crystal & symmetry & theory & width of the fully spin-polarized energy window below the VBM [eV] & CBM offset between the two spin channels [eV] \\
\hline
C$_{15}$H$_{24}$CrN$_3$ & #146 & r²SCAN+rVV10 & 0.90 & 0.86 \\
K$_3$Ba$_2$NpO$_6$ & #12 & r²SCAN+U & 1.52 & 0.65 \\
Rb3CeAc2S6 & C2/m & r²SCAN+rVV10 & 2.01 & 0.05 \\
SrCa2MnCl8 & P2/m & r²SCAN+U+rVV10 & 0.63 & 0.12 \\
ZnMnO3 & Pnma & r²SCAN+U & 0.31 & 0.78 \\
CeTiO$_3$Cl & #12 & r²SCAN+U & 2.87 & 0.03 \\
Sr2PaVS6 & P21/c & r²SCAN & 0.87 & 0.78 \\
MgTiSn(PO$_4$)$_3$ & #161 & r²SCAN+U & 2.68 & 0.00 \\
Li$_2$PaMoO$_6$ & #2 & r²SCAN & 2.41 & 0.34 \\
Ni$_4$O(PO$_4$)$_2$ & #14 & r²SCAN+U & 0.11 & 0.37 \\
C$_{18}$H$_{12}$Br$_5$Fe$_2$N$_6$S$_6$ & #146 & r²SCAN+rVV10 & 0.01 & 1.54 \\
Ti$_3$VSb$_2$(PO$_4$)$_6$ & #146 & r²SCAN+U & 0.74 & 0.08 \\